Simulation summary

Formula & Space group & System & Theory & Remark & Result \\
\hline
rock-salt HfN & - & Va$_\text{Hf}^{0}$, 54-atom cell, Hf-rich growth conditions & PBEsol & doubtful & formation energy E$_f$ 2.47 eV \\
CoNi & R-3m & (10-10) surface, 4.2 Å film & PBEsol & - & WF 4.78 eV \\
Bi$_2$Sb$_4$Te$_6$Se$_3$ & - & isolated sheet & PBE & doubtful: it includes the strain energy of another functional's geometry & enthalpy of formation -0.19 eV atom⁻¹ \\
ordered Al$_{0.75}$In$_{0.25}$Sb & P$\bar{4}$3m & - & AM05 & - & theoretical electronic band gap 1.03 eV \\
rock-salt YBi & Fm-3m & (001) surface, 18.7 Å film & WC & - & WF 4.08 eV \\
Li$_4$NH & C2/c & C$_\text{N}$, 1 of 4 replaced & r²SCAN & - & energy of substitution 3.76 eV \\
HfOS & P2$_1$3 & Va$_\text{O}^{0}$, 24-atom host supercell, chemical potentials taken from the elemental phases & MACE-MPA-0 (machine-learned potential) & - & formation energy E$_f$ 5.88 eV \\
PtPdTe4 & C2/m & (010) surface, 8.1 Å film & PBEsol & doubtful & density of states within about 0.2 eV of the Fermi energy 0.544 states/eV per atom \\
SbGaSe2Te & Cm & sheet, 2 layers & r²SCAN+D3(BJ) & - & average nearest-neighbour interatomic distance 2.700 Å; out-of-plane distance between the outermost atoms 16.17 Å; average spacing between adjacent layers 9.618 Å \\
HfTa$_2$Si$_6$ (001) surface & C222 & slab thickness = 6.6 Å & PBE & doubtful: it includes the strain energy of another functional's geometry & surface energy γ 2.34 J/m^2 \\
SrCu2Ge2 & I4/mmm & neutral Ge vacancy, 25-atom cell & PBE & - & density of states within about 0.4 eV of the Fermi energy 0.364 states/eV per atom \\
PbSi$_2$C$_2$Sn & Cm & - & PBE & - & V/N 19.1 Å³/atom \\
pilsenite (Bi$_4$Te$_3$) & R$\bar{3}$m & (11$\bar{2}$0) slab, slab thickness = 8.9 Å & PBE & - & electron affinity χ 4.00 eV \\
Cu$_2$TlTe$_2$ (101) surface & I4/mmm & slab thickness = 11.7 Å & PBE & - & WF 4.91 eV \\
In$_2$GaAlO$_6$ & R3 & Ga$_\text{In}^{0}$ (site 1 of 2), 40-atom supercell & PBE+D3(BJ) & - & theoretical largest eigenvalue gap in the neighborhood of the Fermi level 2.171 eV; theoretical electronic gap between occupied and empty levels 2.171 eV \\
β-Nb$_2$N & - & - & PET-MAD-S 1.6 (machine-learned potential) & - & V/N 13.5 Å³/atom \\